We ran vdW-DF2 on dicobalt hexacarbonyl tert-butylacetylene adsorbed on TiN(111), with a full layer of O in the places of the next N, and H on one O in three (coverage 0.62 per nm², intact) (remark: not checked against measurements; an idealized termination) and found that its ΔE_ads (negative means binding) is -0.99 eV. When AlCl3 on bare C-type (bixbyite) In2O3(111) (molecular adsorption, coverage 0.56 nm⁻²) is calculated with rev-vdW-DF2//r²SCAN+rVV10 (remark: not checked against measurements; counts from the monomer, though the vapour can be largely dimers), the ΔE_ads (negative means binding) is -2.88 eV. When N adatom on clean Ti(0001) (areal density of adsorbates: 0.84 nm⁻²) is calculated with rev-vdW-DF2 (remark: the same calculation in r2SCAN+rVV10 missed its lab check; the program warned about an electronic state), the ΔE_ads (negative means binding) is -8.19 eV and the adsorption energy referenced to half a gas-phase N2 molecule is -3.04 eV. We ran rev-vdW-DF2 on NO(ads) on the mixed Ni–Si termination of NiSi(010) (unit cell edges b < a < c) (remark: this method missed its lab check) and found that its binding energy to the surface (negative if bound) is -2.61 eV and its formation energy referenced to gas-phase NH3, H2O and H2 is 1.60 eV. When MeOH adsorbed on α-cristobalite SiO2(101) with 4.9 Si-CH3 per nm² (molecular adsorption, coverage 0.61 nm⁻²) is calculated with ωB97M-V//r²SCAN+rVV10 (remark: not checked against measurements), the ΔE_ads (negative means binding) is -0.40 eV. We ran r²SCAN+rVV10 on 2,2,6,6-tetramethyl-3,5-heptanedione (enol) adsorbed on β-Si3N4(0001) with 6.0 F and 6.0 NH per nm² (molecular adsorption, coverage 0.67 nm⁻²) (remark: not checked against measurements) and found that its ΔE_ads (negative means binding) is -0.77 eV. When C2H6 adsorbate on the silicon-terminated (112) face of tetragonal-phase MoSi2 is calculated with optB88-vdW//rev-vdW-DF2 (remark: the same calculation in rev-vdW-DF2 missed its lab check), the binding energy to the surface (negative if bound) is -0.29 eV and the ΔEf [CH4(g)/H2(g) reference] is 0.42 eV. We ran RPBE//rev-vdW-DF2 on CO2 adsorbed on Mo(110) precovered with 5.3 C per nm² (1.12 nm² cell) (remark: the same calculation in rev-vdW-DF2 missed its lab check on clean surfaces; the surface itself rearranges; the layer has a lower arrangement that the search missed) and found that its binding energy to the surface (negative if bound) is -1.43 eV and its ΔΔE_ads vs. clean surface (positive = weaker binding) is -0.85 eV. We ran rev-vdW-DF2 on the HCl adsorption complex on clean Nb(110) (molecular adsorption, coverage 0.81 nm⁻²) (remark: the same calculation in r2SCAN+rVV10 missed its lab check; at best metastable, as a reacted form is lower in r2SCAN+rVV10) and found that its ΔE_ads (negative means binding) is -0.29 eV. When AlCl3 on bare C-type (bixbyite) Y2O3(111) (molecular adsorption, coverage 0.52 nm⁻²) is calculated with r²SCAN+rVV10 (remark: not checked against measurements; counts from the monomer, though the vapour can be largely dimers; at best metastable, as a reacted form is lower in r2SCAN+rVV10), the ΔE_ads (negative means binding) is -4.09 eV. We ran rev-vdW-DF2 on EtOH adsorbed on bare Ni(111) (coverage 1.20 per nm², intact) (remark: the same calculation in r2SCAN+rVV10 missed its lab check) and found that its ΔE_ads (negative means binding) is -0.66 eV. We ran r²SCAN+rVV10 on phenol adsorbed on bare Co(0001) (molecular adsorption, coverage 1.19 nm⁻²) (remark: this method missed its lab check) and found that its ΔE_ads (negative means binding) is -1.79 eV. When Pt(CH2CHCH2)2 adsorbed on Si-terminated PtSi(011) (axes b < a < c) is calculated with r²SCAN+rVV10//rev-vdW-DF2 (remark: the same calculation in rev-vdW-DF2 missed its lab check), the binding energy to the surface (negative if bound) is -4.45 eV and the ΔEf (vs. Pt(s), CH4(g), H2(g)) is 3.92 eV. When N2O adsorbed on Ru(0001) precovered with 1.3 hfac per nm² (1.59 nm² cell, hfac: hexafluoroacetylacetonate) is calculated with r²SCAN+rVV10//rev-vdW-DF2 (remark: the same calculation in rev-vdW-DF2 missed its lab check on clean surfaces), the binding energy to the surface (negative if bound) is -1.41 eV. We ran rev-vdW-DF2//r²SCAN+rVV10 on COF2 adsorbed on the hydroxylated (0001) surface of α-Al2O3, with 15.3 bridging OH groups per nm² (molecular adsorption, coverage 0.73 nm⁻²) (remark: not checked against measurements) and found that its ΔE_ads (negative means binding) is -0.46 eV. We ran rev-vdW-DF2 on aniline adsorbed on θ-TaN(0001), with a full layer of NH in the places of the next N (molecular adsorption, coverage 1.12 nm⁻²) (remark: not checked against measurements; an idealized termination) and found that its ΔE_ads (negative means binding) is -0.50 eV. We ran r²SCAN+rVV10 on benzotriazole adsorbed on bare Ge(100), with buckled dimers (p(2×2)) (molecular adsorption, coverage 0.78 nm⁻²) (remark: this method missed its lab check) and found that its ΔE_ads (negative means binding) is -1.46 eV. When Mo(NMe2)4 adsorbed on hydroxylated monoclinic ZrO2(-111), with 4.5 bridging OH per nm² (coverage 0.75 per nm², intact) is calculated with ωB97M-V//r²SCAN+rVV10 (remark: not checked against measurements; at best metastable, as a reacted form is lower in r2SCAN+rVV10; a bond of the surface opens), the ΔE_ads (negative means binding) is -1.85 eV. We ran rev-vdW-DF2//r²SCAN+rVV10 on SiMe3Cl adsorbed on fluorinated rutile SnO2(110), with 4.7 terminal F and 4.7 bridging F per nm² (coverage 0.78 per nm², intact) (remark: not checked against measurements; depends on the slab's thickness) and found that its ΔE_ads (negative means binding) is -0.48 eV. When Co/Si-terminated CoSi(100) with adsorbed CH3 is calculated with rev-vdW-DF2 (remark: this method missed its lab check), the binding energy to the surface (negative if bound) is -2.30 eV and the ΔEf [CH4(g)/H2(g) reference] is 0.16 eV. We ran rev-vdW-DF2//r²SCAN+rVV10 on NH2/anatase-TiO2(101), clean surface (molecular adsorption, coverage 0.86 nm⁻²) (remark: not checked against measurements) and found that its ΔE_ads (negative means binding) is -1.02 eV. We ran vdW-DF2 on SiCl2 adsorbed on bare W(110) (coverage 0.88 per nm², intact) (remark: the same calculation in r2SCAN+rVV10 missed its lab check; at best metastable, as a reacted form is lower in r2SCAN+rVV10) and found that its ΔE_ads (negative means binding) is -2.01 eV. When Hhfac adsorbed on Rh(111) (Hhfac: hexafluoroacetylacetone (enol)) is calculated with r²SCAN+rVV10//rev-vdW-DF2 (remark: the same calculation in rev-vdW-DF2 missed its lab check; the slab's lower magnetic state isn't used), the binding energy to the surface (negative if bound) is -2.55 eV and the formation energy (gas-phase reference states: H2O, CH4, HF, H2) is 8.01 eV. When COS on mono-H-terminated Si(100)-(2×1), both dimer atoms carrying one H each (molecular adsorption, coverage 0.85 nm⁻²) is calculated with HSE06-D3//r²SCAN+rVV10 (remark: not checked against measurements; at best metastable, as a reacted form is lower in r2SCAN+rVV10), the ΔE_ads (negative means binding) is -0.24 eV.